{"formula": "NScTi2(1 0 0) surface", "sg": "Cmmm", "xc": "BEEF-vdW, on RPBE's structures", "ΔE_ads of H* (DFT, BEEF-vdW) [eV]": -1.05}
{"formula": "Al2CMo3(1 1 0) surface", "sg": "P4132", "xc": "BEEF-vdW, on RPBE's structures", "ΔE_ads of H* (DFT, BEEF-vdW) [eV]": -0.73, "ΔE_ads of N* (DFT, BEEF-vdW) [eV]": -1.10, "BEEF-vdW adsorption energy difference (H minus N) [eV]": 0.37}
{"formula": "CsPdTe(1 0 0) surface", "sg": "C2/m", "xc": "BEEF-vdW, on RPBE's structures", "remark": "relaxed again to a volume 12% larger than its try's", "ΔE_ads of H* (DFT, BEEF-vdW) [eV]": 0.60, "ΔE_ads of S* (DFT, BEEF-vdW) [eV]": -0.16, "BEEF-vdW adsorption energy difference (H minus S) [eV]": 0.76}
{"formula": "La4ZnTe3", "sg": "Cmmm", "case": "(010) surface", "xc": "BEEF-vdW, on RPBE's structures", "ΔE_ads of H* (DFT, BEEF-vdW) [eV]": -0.65, "ΔE_ads of S* (DFT, BEEF-vdW) [eV]": -3.03, "BEEF-vdW adsorption energy difference (H minus S) [eV]": 2.38}
{"formula": "Li2Pd5Si(0 0 1) surface", "sg": "Cmcm", "case": "slab: large", "xc": "BEEF-vdW, on RPBE's structures", "ΔE_ads of H* (DFT, BEEF-vdW) [eV]": -0.37, "ΔE_ads of S* (DFT, BEEF-vdW) [eV]": -1.70, "BEEF-vdW adsorption energy difference (H minus S) [eV]": 1.34}
{"formula": "CoCuZr4(1 0 0) surface", "sg": "P4/mcc", "xc": "BEEF-vdW, on RPBE's structures", "ΔE_ads of H* (DFT, BEEF-vdW) [eV]": -0.90}
{"formula": "NTiZr2(10-14) surface", "sg": "R-3m", "case": "slab: large", "xc": "BEEF-vdW, on RPBE's structures", "ΔE_ads of H* (DFT, BEEF-vdW) [eV]": -1.20}
{"formula": "GaMg2Pt2(0 0 1) surface", "sg": "Immm", "xc": "BEEF-vdW, on RPBE's structures", "ΔE_ads of H* (DFT, BEEF-vdW) [eV]": 0.38, "ΔE_CO* (BEEF-vdW) [eV]": -0.41, "BEEF-vdW adsorption energy difference E_ads(H) − E_ads(CO) [eV]": 0.79}
{"formula": "palladium (Pd)", "case": "(1 1 1) face", "xc": "BEEF-vdW, on RPBE's structures", "ΔE_ads of H* (DFT, BEEF-vdW) [eV]": -0.39, "ΔE_ads of S* (DFT, BEEF-vdW) [eV]": -1.49, "BEEF-vdW adsorption energy difference (H minus S) [eV]": 1.09}
{"formula": "GaPt2Si2(10-10) surface", "sg": "P63/mmc", "xc": "BEEF-vdW, on RPBE's structures", "ΔE_ads of H* (DFT, BEEF-vdW) [eV]": -0.39, "ΔE_CO* (BEEF-vdW) [eV]": -0.47, "BEEF-vdW adsorption energy difference E_ads(H) − E_ads(CO) [eV]": 0.09}
{"formula": "As2Ni2Sr(1 0 3) surface", "sg": "I4/mmm", "xc": "BEEF-vdW, on RPBE's structures", "ΔE_ads of H* (DFT, BEEF-vdW) [eV]": 0.37, "ΔE_ads of S* (DFT, BEEF-vdW) [eV]": -1.04, "BEEF-vdW adsorption energy difference (H minus S) [eV]": 1.41}
{"formula": "MgNi5As2", "sg": "P21/m", "case": "(100) surface, slab: large", "xc": "BEEF-vdW, on RPBE's structures", "ΔE_ads of H* (DFT, BEEF-vdW) [eV]": -0.35, "ΔE_ads of S* (DFT, BEEF-vdW) [eV]": -1.04, "BEEF-vdW adsorption energy difference (H minus S) [eV]": 0.70}
{"formula": "SeTa2(0 0 1) surface", "sg": "P4/nmm", "xc": "BEEF-vdW, on RPBE's structures", "ΔE_ads of H* (DFT, BEEF-vdW) [eV]": 0.41}
{"formula": "half-Heusler BiCuMg(1 1 0) surface", "xc": "BEEF-vdW, on RPBE's structures", "ΔE_ads of H* (DFT, BEEF-vdW) [eV]": -0.01, "ΔE_CH3* (BEEF-vdW) [eV]": 0.71, "BEEF-vdW adsorption energy difference E_ads(H) − E_ads(CH3) [eV]": -0.72}
{"formula": "AsNb3Te3(10-10) surface", "sg": "P63/m", "xc": "BEEF-vdW, on RPBE's structures", "ΔE_ads of H* (DFT, BEEF-vdW) [eV]": -0.53, "ΔE_OH* (BEEF-vdW) [eV]": -1.09, "BEEF-vdW adsorption energy difference E_ads(H) − E_ads(OH) [eV]": 0.56}
{"formula": "Zr5AlSb3", "sg": "P63/mcm", "case": "(10-10) surface", "xc": "BEEF-vdW, on RPBE's structures", "ΔE_ads of H* (DFT, BEEF-vdW) [eV]": -0.95}
{"formula": "trinickel silicide (Ni3Si)", "sg": "Pm-3m", "case": "(1 1 1) face", "xc": "BEEF-vdW, on RPBE's structures", "ΔE_ads of H* (DFT, BEEF-vdW) [eV]": -0.73, "ΔE_ads of S* (DFT, BEEF-vdW) [eV]": -1.71, "BEEF-vdW adsorption energy difference (H minus S) [eV]": 0.99}
{"formula": "NiPdSi2(0 1 1) surface", "sg": "P21/m", "case": "slab: large", "xc": "BEEF-vdW, on RPBE's structures", "ΔE_ads of H* (DFT, BEEF-vdW) [eV]": -0.56, "ΔE_ads of S* (DFT, BEEF-vdW) [eV]": -1.039, "BEEF-vdW adsorption energy difference (H minus S) [eV]": 0.48}
{"formula": "W2Al", "sg": "I4/mmm", "case": "(001) surface, slab: large", "xc": "BEEF-vdW, on RPBE's structures", "ΔE_ads of H* (DFT, BEEF-vdW) [eV]": -0.27}
{"formula": "Nb3Se4", "sg": "P63/m", "case": "(10-10) surface, slab: large", "xc": "BEEF-vdW, on RPBE's structures", "ΔE_ads of H* (DFT, BEEF-vdW) [eV]": -0.82, "ΔE_ads of Cl* (DFT, BEEF-vdW) [eV]": -2.80, "BEEF-vdW adsorption energy difference (H minus Cl) [eV]": 1.99}
{"formula": "ZrPd5Si", "sg": "P4/mmm", "case": "(001) surface", "xc": "BEEF-vdW, on RPBE's structures", "ΔE_ads of H* (DFT, BEEF-vdW) [eV]": -0.31, "ΔE_ads of O* (DFT, BEEF-vdW) [eV]": -0.18, "BEEF-vdW adsorption energy difference (H minus O) [eV]": -0.13}
{"formula": "CoPt8(3 0 1) surface", "sg": "I4/mmm", "xc": "BEEF-vdW, on RPBE's structures", "ΔE_ads of H* (DFT, BEEF-vdW) [eV]": -0.27, "ΔE_ads of S* (DFT, BEEF-vdW) [eV]": -1.64, "BEEF-vdW adsorption energy difference (H minus S) [eV]": 1.37}
{"formula": "Al3Pu2Si4(1 0 1) surface", "sg": "Cmce", "xc": "BEEF-vdW, on RPBE's structures", "ΔE_ads of H* (DFT, BEEF-vdW) [eV]": -0.27, "ΔE_ads of S* (DFT, BEEF-vdW) [eV]": -2.23, "BEEF-vdW adsorption energy difference (H minus S) [eV]": 1.95}
{"formula": "Bi3InZr5(10-10) surface", "sg": "P63/mcm", "xc": "BEEF-vdW, on RPBE's structures", "ΔE_ads of H* (DFT, BEEF-vdW) [eV]": -1.02}
{"formula": "Co2Ge2La(1 0 3) surface", "sg": "I4/mmm", "xc": "BEEF-vdW, on RPBE's structures", "ΔE_ads of H* (DFT, BEEF-vdW) [eV]": -0.07}
{"formula": "STa6(0 0 1) surface", "sg": "P-1", "xc": "BEEF-vdW, on RPBE's structures", "ΔE_ads of H* (DFT, BEEF-vdW) [eV]": -1.00}
{"formula": "hexagonal magnesium diboride(10-11) surface", "xc": "BEEF-vdW, on RPBE's structures", "ΔE_ads of H* (DFT, BEEF-vdW) [eV]": -1.18}
{"formula": "Hf3Ni4As4", "sg": "Pm", "case": "(100) surface", "xc": "BEEF-vdW, on RPBE's structures", "ΔE_ads of H* (DFT, BEEF-vdW) [eV]": -0.74, "ΔE_ads of Cl* (DFT, BEEF-vdW) [eV]": -2.97, "BEEF-vdW adsorption energy difference (H minus Cl) [eV]": 2.23}
{"formula": "Li2NiSi", "sg": "P63/mmc", "case": "(0001) surface, slab: large", "xc": "BEEF-vdW, on RPBE's structures", "ΔE_ads of H* (DFT, BEEF-vdW) [eV]": -0.02, "ΔE_CO* (BEEF-vdW) [eV]": -0.96, "BEEF-vdW adsorption energy difference E_ads(H) − E_ads(CO) [eV]": 0.94}
{"formula": "ZrFe4Al", "sg": "F-43m", "case": "(111) surface", "xc": "BEEF-vdW, on RPBE's structures", "ΔE_ads of H* (DFT, BEEF-vdW) [eV]": -0.65, "ΔE_ads of S* (DFT, BEEF-vdW) [eV]": -2.49, "BEEF-vdW adsorption energy difference (H minus S) [eV]": 1.84}
{"formula": "Mn3NiZr2(10-11) surface", "sg": "R-3m", "xc": "BEEF-vdW, on RPBE's structures", "ΔE_ads of H* (DFT, BEEF-vdW) [eV]": -0.65, "ΔE_ads of N* (DFT, BEEF-vdW) [eV]": -1.99, "BEEF-vdW adsorption energy difference (H minus N) [eV]": 1.34}
{"formula": "C4MnSc3(0 0 1) surface", "sg": "Immm", "xc": "BEEF-vdW, on RPBE's structures", "ΔE_ads of H* (DFT, BEEF-vdW) [eV]": -0.81, "ΔE_ads of N* (DFT, BEEF-vdW) [eV]": -1.08, "BEEF-vdW adsorption energy difference (H minus N) [eV]": 0.27}